tetragonal BaZnSi3 (I-4m2, no. 119) by optB86b-vdW => average volume per atom 20.5 Å3/atom
rhombohedral TaBSe (R-3m, no. 166) by HSE06+D3(BJ) => frequency of the lowest Γ-point optical mode (negative values denote imaginary frequencies) 99.85 1/cm
GeHgS2 (P-3m1) by DFT (PBEsol) => theoretical energy gap 0.00 eV
monoclinic TiV2SnS8 (P2/m, no. 10) by rVV10 => bulk modulus B 43 GPa
Y2CuGa (Fm-3m) by PET-OMAD-S (machine-learned potential) => Hill-averaged shear modulus G_H 32.99 GPa, Young's modulus E in the Hill approximation 84.91 GPa, elastic stiffness c11 98.11 GPa, elastic stiffness c12 50.58 GPa, elastic stiffness c44 41.09 GPa, VRH Poisson's ratio 0.287
triclinic W8NbMo (P-1, no. 2), (001) biaxial strain, ε_∥ = -4.5%, ε_⊥ = 0 by r2SCAN meta-GGA => theoretical energy gap 0.00 eV
Sr2ZnSbBi (Cmc21) by DFT (PBEsol) => average volume per atom 31.7 Å3/atom
tetragonal InAl2PAs2 (I-4m2, no. 119) by MS2 => heat of formation -0.50 eV atom⁻¹
orthorhombic ScV3O4Cl4 (Fmm2, no. 42) by rVV10 => average volume per atom 17.0 Å3/atom
tetragonal thorium nitride iodide (P4/nmm, no. 129) by r2SCAN+D3(BJ) (remark: without LO-TO splitting) => ω_max(Γ) 573 1/cm
hexagonal CaSiTeO6 (P-6c2, no. 188), +4.5% [0001] uniaxial strain by r2SCAN meta-GGA => frequency of the lowest Γ-point optical mode (negative values denote imaginary frequencies) 54.98 1/cm, ε_∞ (isotropic average) 3.142, isotropically averaged refractive index n(λ → ∞) 1.773, birefringence Δn (n_e − n_o) -0.136
monoclinic BeAg2I3Br (Cm, no. 8) by SevenNet-l3i5 (machine-learned potential) => average volume per atom 35.5 Å3/atom
LiHSe (Ama2) by DFT (PBEsol) => theoretical energy gap 2.46 eV
MgScCu2 (Fm-3m) by r2SCAN meta-GGA => heat of formation -0.21 eV atom⁻¹
cubic Hf2MnRu (Fm-3m, no. 225) by DFT (PBEsol) => elastic stiffness c12 113.5 GPa, elastic stiffness c44 67.46 GPa, largest on-site spin moment 0.474 Bohr magnetons, VRH Poisson's ratio 0.308, aggregate compressional wave velocity V_P 4.773 km s⁻¹, transverse elastic wave velocity in the polycrystal 2.513 km s⁻¹
tetragonal RaAu2I6 (I4/mmm, no. 139) by PET-MAD-S 1.6 (machine-learned potential) => average volume per atom 38.7 Å3/atom